Simulation summary

According to r²SCAN with spin–orbit coupling, Cu₂CdGeTe₂S₂ [#42] (remark: The undoped crystal's own electrons and holes change the coefficient by 10 μV/K or more up to 10¹⁸ per cm³ at 300 K, up to 10¹⁹ at 600 K and up to 10²⁰ at 900 K, and the second set's often at heavier doping and lower temperature too. Those values, of which some even have their sign reversed, hang on the gap, and on giving electrons and holes the same relaxation time. r2SCAN usually makes a gap too narrow. HSE06 gives these bands a gap of 0.72 eV) has an a-axis electrical conductivity per relaxation time σ/τ of the undoped material at 300 K of 0.033 ×10¹⁸ per Ω m s, an a-axis electrical conductivity per relaxation time σ/τ of the undoped material at 600 K of 0.80 ×10¹⁸ per Ω m s, an a-axis electrical conductivity per relaxation time σ/τ of the undoped material at 900 K of 3.2 ×10¹⁸ per Ω m s, a b-axis electrical conductivity per relaxation time σ/τ of the undoped material at 300 K of 0.019 ×10¹⁸ per Ω m s, a b-axis electrical conductivity per relaxation time σ/τ of the undoped material at 600 K of 0.46 ×10¹⁸ per Ω m s and a b-axis electrical conductivity per relaxation time σ/τ of the undoped material at 900 K of 1.7 ×10¹⁸ per Ω m s.

At the HSE06 with spin–orbit coupling level, CaAg₂Te₂ [#164] shows a σ/τ (undoped, 900 K) of 0.00019 ×10¹⁸ per Ω m s.

At the HSE06 with spin–orbit coupling level, Y₂SnSe₄ [#12] shows an undoped electrical conductivity over relaxation time along the best-conducting direction at 600 K of 8.4e-05 ×10¹⁸ per Ω m s, an undoped electrical conductivity over relaxation time along the best-conducting direction at 900 K of 0.0072 ×10¹⁸ per Ω m s, a second-largest principal value of intrinsic σ/τ at 600 K of 5.7e-05 ×10¹⁸ per Ω m s, a second-largest principal value of intrinsic σ/τ at 900 K of 0.0052 ×10¹⁸ per Ω m s, an undoped electrical conductivity over relaxation time along the third principal axis at 600 K of 4.4e-05 ×10¹⁸ per Ω m s and an undoped electrical conductivity over relaxation time along the third principal axis at 900 K of 0.0037 ×10¹⁸ per Ω m s.

According to r²SCAN with spin–orbit coupling, Pb₃O₄ [#135] has a σ/τ (undoped, 900 K) of 0.00091 ×10¹⁸ per Ω m s.

At the HSE06 with spin–orbit coupling level, AgZn₂GaSe₄ [#6] shows a σ/τ (undoped, 300 K) of 3.5e-05 ×10¹⁸ per Ω m s, a σ/τ (undoped, 600 K) of 0.018 ×10¹⁸ per Ω m s and a σ/τ (undoped, 900 K) of 0.19 ×10¹⁸ per Ω m s.

According to r²SCAN with spin–orbit coupling, Cu₂ZnSnTe₂Se₂ [#5] (remark: The undoped crystal's own electrons and holes change the coefficient by 10 μV/K or more up to 10¹⁹ per cm³ at 300 K, up to 10²⁰ at 600 K and up to 10²⁰ at 900 K, and the second set's often at heavier doping and lower temperature too. Those values, of which some even have their sign reversed, hang on the gap, and on giving electrons and holes the same relaxation time. r2SCAN usually makes a gap too narrow. HSE06 gives these bands a gap of 0.50 eV) has a σ/τ (undoped, 300 K) of 0.63 ×10¹⁸ per Ω m s, a σ/τ (undoped, 600 K) of 2.6 ×10¹⁸ per Ω m s and a σ/τ (undoped, 900 K) of 5.6 ×10¹⁸ per Ω m s.

According to r²SCAN with spin–orbit coupling, CaMgSn [Pnma] (remark: The undoped crystal's own electrons and holes change the coefficient by 10 μV/K or more up to 10²⁰ per cm³ at 300 K, up to 10²⁰ at 600 K and up to 10²⁰ at 900 K, and the second set's often at heavier doping and lower temperature too. Those values, of which some even have their sign reversed, hang on the overlap, and on giving electrons and holes the same relaxation time. r2SCAN can close a real gap. HSE06 gives these bands no gap) has an undoped conductivity σ along lattice vector c divided by scattering time τ at 300 K of 7.6 ×10¹⁸ per Ω m s, an undoped conductivity σ along lattice vector c divided by scattering time τ at 600 K of 11 ×10¹⁸ per Ω m s and an undoped conductivity σ along lattice vector c divided by scattering time τ at 900 K of 15 ×10¹⁸ per Ω m s.

According to HSE06 with spin–orbit coupling, GaTe [R-3m] has an a-axis electrical conductivity per relaxation time σ/τ of the undoped material at 600 K of 0.0039 ×10¹⁸ per Ω m s, an a-axis electrical conductivity per relaxation time σ/τ of the undoped material at 900 K of 0.068 ×10¹⁸ per Ω m s, an undoped conductivity σ along lattice vector c divided by scattering time τ at 600 K of 0.0077 ×10¹⁸ per Ω m s and an undoped conductivity σ along lattice vector c divided by scattering time τ at 900 K of 0.13 ×10¹⁸ per Ω m s.